amorphous phase of In-Ga-Zn-O with 1:3:2 cation stoichiometry, O atom (of those within 4 Å) whose 1s level changes most at an O vacancy (charge 0) by LAK with a full core hole on r²SCAN geometries (remark: such values missed their lab check; a learned potential made the glass; some sites include a lasting rearrangement of the glass) → scatter (1σ) of the shift of the centroid of the O K-edge absorption (over 32 sites) 0.21 eV, shift of the centroid of the O K-edge absorption (relative to the same atom without the defect, mean over the 10 sites where it's bonded to 2 Ga and 1 Zn) 0.11 eV, shift of the centroid of the O K-edge absorption (relative to the same atom without the defect, mean over the 5 sites where it's bonded to 1 Ga and 3 Zn) 0.06 eV, shift of the centroid of the O K-edge absorption (relative to the same atom without the defect, mean over the 4 sites where it's bonded to 1 In, 2 Ga and 1 Zn) -0.05 eV, shift of the centroid of the O K-edge absorption (relative to the same atom without the defect, mean over the 3 sites where it's bonded to 1 In, 1 Ga and 1 Zn) 0.09 eV